We ran hybrid DFT (HSE06) on La on Si's site near the interface of SiO2 on Si(001) (model 3) (2.0 Å from interface 2 in a-SiO2, coordinated by 4 O) (remark: one site in one model; shallow levels aren't counted) and found that its q for all EF within the Si band gap is -1 e.